First-principles data

Calculations on interstitial Ni inside the layer in free-standing monolayer InSe with r2SCAN+rVV10+SOC (remark: such values missed their lab check) yield an ε(+/0) − Ev of 0.59 eV, an Ec − ε(+/0) of 1.45 eV and a charge-state transition energy E(+1/0) on the absolute vacuum scale of -5.65 eV.
Calculations on ZrO₂ in the tetragonal P42/nmc phase with 6.25% lanthanum and 3.12% tungsten substitution on the cation sublattice (unstressed, disorder represented by a single Zr₂₉La₂WO₆₄ quasirandom cell) with DFT-LDA (remark: not checked against measurements) yield a smallest pseudocubic lattice constant of 5.073 Å, a pseudocubic lattice parameter bpc, with apc ≤ bpc ≤ cpc of 5.073 Å and a longest cell edge in the pseudocubic setting of 5.142 Å.
Calculations on O trapped at a vacancy in W (Pm-3n) (the lowest of the inequivalent W sites, vacancies in equilibrium, under 1 bar of O2, if no compound forms) with r2SCAN meta-GGA (remark: not checked against measurements) yield a base-10 logarithm of the solid solubility of oxygen at 100 °C in atoms per matrix atom of -27.0, a base-10 logarithm of the solid solubility of oxygen at 400 °C in atoms per matrix atom of -16.8 and a base-10 logarithm of the solid solubility of oxygen at 800 °C in atoms per matrix atom of -12.0.
Calculations on an O atom (bonded to 2 In and 1 Ga; 2.07 Å from the defect) at an O vacancy (charge +2; the missing O was bonded to 2 In and 1 Ga; nearest metals In at 1.9 Å, In at 2.5 Å, Ga at 2.7 Å, Ga at 3.4 Å and In at 3.8 Å) in low-density non-crystalline InGaZnO₄ (mass density 4.75 g/cm³) with HSE06 on r2SCAN geometries (remark: such values missed their lab check; a learned potential made the glass) yield a ¹⁷O NMR quadrupolar coupling parameter C_Q of 6.99 MHz.
Calculations on the reaction Cl* + H* → HCl(g) (recombinative desorption) at two neighbouring rebonded atoms at a step's foot (Si-Cl and Ge-H) on otherwise Cl-covered Si(001)-2×1 with rebonded SB steps (4.73 nm² cell) with r2SCAN+rVV10 (remark: the saddle may be that of another motion) yield a zero-point correction to the activation barrier of -0.04 eV.
With DFT (PBEsol), we obtain for the monoclinic P21/c phase of HfO₂ with 12.5% substitutional Mo on the cation sublattice, compensated by vacancies on 6.25% of the same sublattice (unstressed, disorder represented by a single Hf₂₆Mo₄O₆₄ quasirandom cell) (remark: not checked against measurements) a smallest pseudocubic lattice constant of 5.063 Å, a pseudocubic lattice parameter bpc, with apc ≤ bpc ≤ cpc of 5.151 Å and a longest cell edge in the pseudocubic setting of 5.287 Å.
With r2SCAN+rVV10//rev-vdW-DF2, we obtain for the reaction Ru(cyclo[C(CH2)CHCHCHCH])(MeCp)* → Ru(MeCp)* + cyclo[C(CH2)CHCHCHCH]* on Ru(0001) (remark: this method puts whole depositions too far uphill) a ΔrE for separately adsorbed species of -0.92 eV.
Calculations on the reaction Cu(iPr-amd)* → Cu(CH3CH(CH3)NC(CH3)NC(CH3)CH3)* + H* on Cu(111) (iPr-amd: N,N'-diisopropylacetamidinate) with harmonic transition-state theory on rev-vdW-DF2 (remark: this method missed its lab check on barriers) yield a lg(k_fwd/s⁻¹) at 200 °C of 6.9, a lg(k_fwd/s⁻¹) at 300 °C of 8.0, a lg(k_fwd/s⁻¹) at 400 °C of 8.9, a log10(k_rev/s⁻¹) at 300 °C, per site at unit coverages of 5.1 and a base-10 logarithm of the reactive sticking coefficient at 300 °C of 0.0.
Calculations on a slab of Mo(110) with preadsorbed O (0.50 ML, 2×1 pattern, threefold hollow positions) and 3.6 F atoms subsequently adsorbed per nm² (1.12 nm² surface cell) with RPBE//r2SCAN+rVV10 (remark: r2SCAN+rVV10 missed its lab check on level shifts) yield a work function (WF) of 5.41 eV and a ΔΦ relative to the unmodified surface of 0.52 eV.
With r2SCAN-D4//ωB97X-D3(BJ), we obtain for the gas-phase dissociation H2NCH2CH2NH2 → CH2NH2 + CH2NH2 (parent molecule: ethylenediamine) (remark: not checked against measurements) a BDE(0 K) of 2.81 eV.
With ωB97M-V/SMD//B3LYP-D4 with 12 explicit outer waters plus a DLPNO-CCSD(T) correction found without them, we obtain for the reaction [Zr(C₂H₄NO₂)(OH)₃(H₂O)](aq) ⇌ [Zr(C₂H₄NO₂)(OH)₄]⁻(aq) + H⁺(aq) (ligand, in any protonation state: glycinate) (remark: the same calculation in ωB97M-V/SMD missed its lab check; the method's mean absolute error on like measurements is 1.9 log units) a −log₁₀ Ka (T = 25 °C) of 8.2.
Calculations on the N-for-O substitution in amorphous In-Ga oxide with 2 In to every 1 Ga (first shell of the O site before the defect is introduced: Ga at 1.83 Å, In at 2.03 and 2.11 Å) with HSE06 hybrid DFT (remark: a learned potential made the glass; not checked against measurements, and a related check on crystals missed; one site in one model) yield a V_O filling energy per ½N₂ (charge 0 vacant, -1 occupied, εF at the CBM, negative if energy is released) of 0.88 eV and a V_O filling energy per ½N₂ (charge +2 vacant, -1 occupied, εF at the CBM, negative if energy is released) of 1.26 eV.
With HSE06 band edges on the r2SCAN+rVV10 line-up, we obtain for a shorted capacitor of polar (Pca21) Hf0.5Zr0.5O2 (001) between TiN(110) electrodes (8 cation planes thick, ordered alloy, rock-salt TiN strained to fit the film, abrupt single-domain model, polarization counted from cubic fluorite) (remark: this method missed its lab check) an electron SBH at the interface on the tail side of the polarization vector of 2.26 eV, an electron barrier Φe at the interface with positive bound polarization charge of 1.13 eV, a p-type Schottky barrier with polarisation pointing away from the interface of 3.47 eV and a φBp at the interface where P points from the film into the electrode of 4.60 eV.
Calculations on Re(Al) in wurtzite aluminium nitride (isotropic average, +2 charge state, 2 unpaired spins, electron-phonon scattering not included) with r2SCAN + T-matrix and Boltzmann transport (remark: this method missed its lab check on dopants that give free carriers; the defect's scattering is probably a little low; leaves out scattering by the defect's spin or reorientation) yield a κL at 300 K with 1 × 10¹⁷ defects/cm³ of 340 W m⁻¹ K⁻¹, a κ_lat(300 K) at a defect concentration of 1×10¹⁸ cm⁻³ of 317 W m⁻¹ K⁻¹, a lattice thermal conductivity at 300 K for a defect concentration of 1 × 10¹⁹ cm⁻³ of 237 W m⁻¹ K⁻¹, a κ_latt(300 K) at a defect concentration of 1×10²⁰ cm⁻³ of 101 W m⁻¹ K⁻¹ and a lattice thermal conductivity (LTC) with 1 × 10^21 defects/cm^3 at T = 300 K of 24.8 W m⁻¹ K⁻¹.
With HSE06 on r2SCAN+rVV10 geometries, we obtain for a Pbcn TiO₂ (001) slab model (α-PbO₂ prototype, 2 cation layers, no substrate) (4.5 x 5.5 x 4.9 Å reference cell for hkl, uncovered surfaces) (remark: not checked against measurements; these methods wrongly put other TiO2 phases below rutile) an energy of the bulk counterpart above bulk rutile (P42/mnm) of -6.7 meV per cation.
With LAK + defect scattering theory, we obtain for Zn(Co) in cobalt disilicide (Fm3̄m) (remark: not checked against measurements) a specific residual resistivity (dilute limit) of 3.00 μΩ cm per at.%.
Calculations on ZrO₂:(Ga,Ta) in the polar Pca2₁ phase, on 6.25% and 6.25% of cation sites respectively (mechanically free, single SQS configuration Zr₂₈Ga₂Ta₂O₆₄, uniform polarization flip, spacer layers turn polar and polar layers turn into spacers) with HSE06 on r2SCAN+rVV10 geometries (remark: the band's highest image may be no saddle; another path to the same state is lower) yield a calculated band gap (at the transition state) of 5.72 eV.
Calculations on the reaction O-[C4H12NSi]* + Zr(NMe2)4 → O-Zr(NMe2)3* + [C4H12NSi]NMe2* (Zr(NMe2)4 = tetrakis(dimethylamido)zirconium) at a full inhibitor layer of bis(dimethylamino)dimethylsilane (bound by SiMe2(NMe2)2 + H* → SiC4H12N* + C2H7N; 2.3 per nm²) on hydroxylated (1̄11) surface of monoclinic ZrO₂, with 4.5 bridging OH groups per nm² (1.33 nm² supercell) with ωB97M-V//r2SCAN+rVV10 (remark: not checked against measurements; from a constrained structure, not a true saddle; the reference layer relaxed to a lower form) yield an apparent barrier (transition state vs. separated reactants) of 2.93 eV and a barrier height measured from the adsorbed state of 3.63 eV.
Calculations on gaseous Ru(allyl)I(CO) (name: (allyl)(carbonyl)iodoruthenium) with B2GP-PLYP-D3(BJ)//ωB97X-D3(BJ) (remark: not checked against measurements; probably a little low, as the bonds to iodine come out too short) yield a vertical electron affinity of 0.90 eV and a vertical detachment energy (VDE) of the anion of 3.09 eV.
Calculations on Ir(Co) in fcc cobalt metal with DFT (PBEsol) (remark: the same calculation in RPBE missed its lab check) yield a defect relaxation volume of 4.9 Å3, a biaxial strain coefficient of the formation energy, (111) plane, tensile strain positive of -106 meV/% and a formation energy change per unit tensile strain under [100] uniaxial stress of -20 meV/%.
Calculations on Zr(Hf) in monoclinic hafnium dioxide (P2₁/c) with HSE06 hybrid DFT (remark: this charge state isn't settled) yield a closest zirconium–oxygen distance, charge state +2 of 2.04 Å, a Zr displacement from the ideal lattice site, charge state +2 of 0.20 Å, a closest zirconium–oxygen distance, charge state 0 of 2.04 Å, a Zr displacement from the ideal lattice site, charge state 0 of 0.01 Å, a closest zirconium–oxygen distance, charge state -1 of 2.10 Å and a Zr displacement from the ideal lattice site, charge state -1 of 0.08 Å.
With RPBE, we obtain for Rh ad-cluster of 6 atoms on Rh(111) (most stable configuration found, no reaction with the surface) (remark: the same calculation in r2SCAN+rVV10 missed its lab check; its magnetic state differs between methods) an energy gain per atom on clustering of isolated adatoms (positive if clustering is favorable) of 0.70 eV, an adatom detachment energy (one atom, final state an isolated adatom) of 1.10 eV, an energy per atom relative to the bulk metal of 0.65 eV, a per-atom atomization energy of the supported cluster, to free atoms and the bare surface of 4.34 eV, a dissociation energy into adsorbed 4-atom and 2-atom clusters of 1.51 eV and a dissociation energy into adsorbed 3-atom and 3-atom clusters of 1.42 eV.
With rev-vdW-DF2, we obtain for the band of the C-C stretch of CH3 bonded to C (one mode per cell) at the reacting site after the step Hf(NEtMe)4 → Hf(NEtMe)3* + NEtMe* on adsorbate-free Si(100) with tilted dimers in a p(2×2) arrangement (cell area 1.2 nm²) (remark: the product may have lower forms) a vibrational frequency in the harmonic approximation of 1024 cm⁻¹.
Calculations on a Ga atom (bonded to 4 O; 2.83 Å from the defect) at an O vacancy (charge +2; the missing O was bonded to 1 Ga and 3 Zn; nearest metals Zn at 2.0 Å, Zn at 2.5 Å, Zn at 2.7 Å, Ga at 2.8 Å and Ga at 3.1 Å) in amorphous In-Ga-Zn oxide (In:Ga:Zn = 1:3:6) with HSE06 on r2SCAN geometries (remark: such values missed their lab check; a learned potential made the glass; includes a lasting rearrangement of the glass) yield a quadrupole interaction constant C_Q of the ⁷¹Ga nucleus of 22.8 MHz.